Simulation summary

| Formula | Space group | System | Functional | Remark | Isotropic ¹³⁹La hyperfine coupling a [MHz] | Axial ¹³⁹La hyperfine coupling b (A∥ = a + 2b) [MHz] |
|---|---|---|---|---|---|---|
| hexagonal La2O3 | P-3m1 | Al on La's site next to F on O's site, charge 0, spin 1/2, on the O site with 6 La at a mean 2.73 Å, about C1 symmetry, nucleus: La with 7 O at 2.33 to 2.87 Å, 3.7 Å from the atom with the most spin | PBEsol on HSE06 geometries | the cell is far too small for this state; the isotropic part lacks core polarization | 40.4 | 5.79 |